Computed values

We ran RPBE on PZnZr in P31m and found that its density of states within about 0.4 eV of the Fermi level is 0.533 states/eV per atom.
We ran PW91 on the (11-20) surface of ZnSiN2 in R3m (9.1 Å film) and found that its electron affinity is 4.1 eV.